| formula | space group | case | theory | remark | result |
|---|---|---|---|---|---|
| beta-Si3N4 | P63/m | Se on N's site, on the N site with 3 Si neighbours at a mean 1.73 Å, net spin 0 μB at charge +1 and 1 μB at charge 0, in a metastable form at charge +1 | r²SCAN + one-dimensional multiphonon theory with HSE06 coupling | one charge is never the lowest (negative U); one vibration describes it poorly; from an extrapolated curve; near or past the s-wave limit, so it only shows fast capture; such values missed their lab check badly, and real capture can be far faster | σ_n (direct multiphonon, 300 K, q = +1) 2.6e-13 cm² |
| In-doped rocksalt GaN with 8.33% of the cation sites substituted | - | stress-free, one quasi-random Ga44In4N48 cell | r²SCAN+rVV10 | - | cell volume normalized per cation site 19.22 Å³ |
| amorphous SiO2 with 4.1 OH per 100 Å² of surface | - | reaction O-H* + Ge2H6 → O-GeH2(GeH3)* + H2, 1.45 nm² cell | r²SCAN+rVV10 | one patch of a glass that a learned potential made; the slab has a lower form | Bader atomic charge of the O atom taking part in the reaction, at the transition state -1.57 e; Bader atomic charge of the Ge atom taking part in the reaction, at the transition state 1.11 e |
| polar orthorhombic (Pca21) HfO2 with Gd on 3.12% of the cation sites and Ta on 3.12% of the cation sites | - | stress-free, one quasi-random Hf30GdTaO64 cell | PBEsol | not checked against measurements | VRH bulk modulus 217 GPa; G_H 111 GPa |
| L12 Al3Sc Σ5 (210)[001] STGB containing Si substituted for Al | - | 2.68 solute atoms per nm² | r²SCAN | - | smallest distance between an silicon atom and any aluminum atom 2.52 Å; smallest distance between an silicon atom and any scandium atom 2.81 Å; dilation normal to the GB plane relative to the clean GB -0.12 Å |
| the reactant complex of the gas-phase abstraction Ni(acac)2 + CH3 → Ni(CH3C(O)CHC(CH2)O)(acac) + CH4 | - | quartet; acac: acetylacetonate | PW6B95-D3(BJ)//ωB97X-D3(BJ) | not checked against measurements; a ground state's spin is unsure | ΔH(298 K) relative to separated reactants -7.8 kJ/mol |
| free pair of neutral hydrogen and indium atoms | - | lowest electronic state found, relative to the separate atoms | scalar-relativistic r²SCAN | not checked against measurements | V(r = 0.6 Å) 64.43 eV; V(r = 0.7 Å) 38.69 eV; V(r = 0.8 Å) 23.95 eV; V(r = 0.9 Å) 14.61 eV; V(r = 1 Å) 8.506 eV; V(r = 1.1 Å) 4.450 eV |
| reaction NH2* + O* → NH* + OH* on Ni/Si-terminated NiSi(010) (axes b < a < c) | - | - | RPBE//rev-vdW-DF2 | not checked against measurements | ΔE_r (each adsorbed species calculated separately) 0.17 eV |
| N occupying the oxygen site in amorphous 5:1:6 In-Ga-Zn oxide | - | charge -1, as a nitride ion, with N bonded to Zn at 1.95 Å, Zn at 1.99 Å, In at 2.13 Å, In at 2.14 Å | r²SCAN | a learned potential made the glass; in a larger cell the conduction band may take its electrons | highest harmonic wavenumber of the defect with the host atoms frozen 652 cm-1; Bader effective charge of that N -1.48 e |
| gas-phase reaction Zn(thd)2 → Zn(thd) + thd | - | thd: 2,2,6,6-tetramethyl-3,5-heptanedionato | a collision-limit estimate on r²SCAN-D4//PBE0-D3(BJ) | not checked against measurements | log10 of an upper bound on the high-pressure rate constant in s⁻¹ at 200 °C -23.6; log10 of an upper bound on the high-pressure rate constant in s⁻¹ at 300 °C -15.6; log10 of an upper bound on the high-pressure rate constant in s⁻¹ at 400 °C -10.0 |
| amorphous In-Ga-O with In:Ga = 2:1 | - | O atom (bonded to 2 In and 2 Ga; 2.71 Å from the defect) at an O vacancy (charge 0; the missing O was bonded to 1 In and 2 Ga; nearest metals Ga at 2.0 Å, In at 2.1 Å, Ga at 2.3 Å, In at 2.4 Å and In at 3.2 Å) | LAK on r²SCAN geometries | such values missed their lab check; a learned potential made the glass | ¹⁷O quadrupolar coupling constant C_Q 3.53 MHz |
| clean C54-TiSi2(001) surface | - | reaction MoCl5 → MoCl3* + Cl* + Cl* (in which further bonds part too), 1.57 nm² cell | RPBE//r²SCAN+rVV10 | not checked against measurements; other bonds change too; the slab has a lower form | ΔE_r for forming the adsorbed products from the non-interacting reactants -5.79 eV |